DFT results

A free-standing 2D crystal of Hf$_{2}$TiS$_{6}$ was studied in HSE06 hybrid DFT, where its E$_{vac}$ − E$_{CBM}$ equals 5.22 eV.
the alpha-LiN$_{3}$ (010) surface (thickness t = 9.9 Å) was studied in HISS, where its E$_{vac}$ − E$_{CBM}$ equals 1.33 eV.
Within PBEsol+D3, the AgCdInSe$_{3}$ (010) surface (Cm) (thickness t = 10.7 Å) is found to have an E$_{vac}$ − E$_{CBM}$ of 4.60 eV.
Within vdW-DF2, the (100) surface of Zn5S4Se (I-4m2) (7.7 Å film) is found to have an E$_{vac}$ − E$_{CBM}$ of 4.15 eV.
the ScInSe$_{2}$ (11-20) surface (R-3m) (thickness t = 5.8 Å) was studied in GGA-PBEsol, where its E$_{vac}$ − E$_{CBM}$ equals 4.02 eV.
Within HSE12, the In$_{2}$AlN$_{3}$ (100) surface (I-4m2) (thickness t = 10.1 Å) is found to have an E$_{vac}$ − E$_{CBM}$ of 4.08 eV.
Within GGA-PBEsol, the SrAgBi (11-20) surface (P6$_{3}$mc) (thickness t = 9.8 Å) is found to have an E$_{vac}$ − E$_{CBM}$ of 3.51 eV.
A sheet of Pt3TeSe5 was studied in GGA-PBEsol (remark: doubtful), where its E$_{vac}$ − E$_{CBM}$ equals 4.41 eV.
A (110) surface slab of PbZrF$_{6}$ (thickness ~9 Å, Br replacing the outermost F atoms) was studied in HSE06 hybrid DFT, where its E$_{vac}$ − E$_{CBM}$ equals 3.29 eV.
the Ca$_{4}$GeS$_{5}$ (100) surface (I4) (thickness t = 4.4 Å) was studied in GGA-PBEsol, where its E$_{vac}$ − E$_{CBM}$ equals 3.21 eV.
Within r2SCAN meta-GGA, the (010) surface of Rb2Au2SeTe (Amm2) (10.5 Å film) (remark: doubtful: the cells may differ in a second way, such as a distortion that only some of them made, so their differences needn't come from the stated change) is found to have an E$_{vac}$ − E$_{CBM}$ of 2.28 eV.
Within vdW-DF-cx, the GaAl$_{4}$AsSb$_{4}$ (11-20) surface (R3m) (thickness t = 6.4 Å) is found to have an E$_{vac}$ − E$_{CBM}$ of 4.91 eV.